Simulation summary

reaction Zr(CH3)Cp2* → Zr(CH3)(Cp)* + (Cp)* on Al-terminated D023-ZrAl3(110) by optB88-vdW//rev-vdW-DF2 (remark: this method puts whole depositions too far uphill) => reaction energy (each species adsorbed separately) -0.29 eV
ZrSiO4 (zirconium silicate) (I4_1/amd, #141), point defect V_Zr, total magnetic moment 2 μB for q = +2 and 1 μB for q = +1 by HSE06 (remark: such energies were too low in their lab check) => vertical emission energy if radiative (electron capture at charge +2) 4.45 eV, vertical photoionization energy (hole release from charge +2) 2.01 eV
bare Si(001)-2×1, band of the antisymmetric Ge-H stretch of GeH3 bonded to Si (2 modes per cell) at the reacting site after the step GeH4(g) → GeH3* + H* (at the two atoms of one dimer (bare Si and bare Si)), in-plane cell area of 2.4 nm² by r2SCAN+rVV10 (remark: not checked against measurements; the product may have lower forms) => infrared intensity (per cell, field normal to the surface) 17 km/mol
the reaction Ir(CH2CHCH2)3* → Ir(CH2CHCH2)2* + CH2CHCH2* on Ir(111) precovered with 5.6 NH per nm², 1.61 nm² cell by optB88-vdW//rev-vdW-DF2 (remark: the same calculation in rev-vdW-DF2 missed its lab check on clean surfaces' barriers; the layer has a lower arrangement that the search missed; the search may have missed a lower arrangement of the layer; any barrier to entering the layer is left out; no saddle, and the path may rise further) => energy of the proposed path's top relative to the gas-phase reactant -0.06 eV
wurtzite AlN doped with Si (6.25% of cation sites), charge-compensated by cation vacancies (2.08% of cation sites), (0001) layer under equibiaxial strain of -1%, one Al44Si3N48 special quasi-random cell, domain-wall-free polarity inversion through the h-BN-like layered structure by LDA (remark: not checked against measurements) => switching barrier 452.5 meV per formula unit, energy of the reversed state relative to the start, with the dopants left in place -0.2 meV per formula unit, spontaneous polarization (half the charge switched along c) 142.8 μC/cm²
(V_O + H) complex near the SiO2/Si0.75Ge0.25(001) interface with Si0.75Ge0.25 coherently strained to Si, located in Si0.75Ge0.25, interface 1 at a distance of 0.3 Å by HISS (remark: one site in one model; shallow levels aren't counted) => stable charge with the Fermi level at the VBM of Si0.75Ge0.25 1 e, stable charge with the Fermi level at the CBM of Si0.75Ge0.25 -1 e
Ti(C6H6)2* splitting into Ti(C6H6)* and C6H6* on the (111) facet of C54-TiSi2, Si-terminated, with 3.9 N(CH3)2 per nm² preadsorbed, in-plane cell area 1.82 nm² by harmonic transition-state theory on optB88-vdW//rev-vdW-DF2 (remark: the same calculation in rev-vdW-DF2 missed its lab check on clean surfaces' barriers; the barrier may be too high, as the path starts above the reactants' lowest state; the layer rearranges into a higher form than its reference, and a lower one may exist; the search may have missed a lower arrangement of the layer; DFT didn't follow the whole path; may be too fast, as any rise to the separated fragments isn't counted) => log10 of the forward rate constant in s⁻¹ (200 °C) -9.5, log10 of the forward rate constant in s⁻¹ (300 °C) -5.9, log10 of the forward rate constant in s⁻¹ (400 °C) -3.4, log10 of the reaction probability per collision from the gas (300 °C, if the layer doesn't block it) -16.5
MoSi2 (I4/mmm), Sc migration by the vacancy mechanism, on Mo's site, paired with a vacancy of Mo by optB86b-vdW on r2SCAN geometries (remark: not checked against measurements; an upper bound; activation energies built on it missed their lab check) => migration barrier (within the (001) plane) 5.84 eV, upper bound on the migration barrier (in all three dimensions) 8.36 eV, top of the highest hop in which the guest moves (above the lowest guest-vacancy pair) 3.03 eV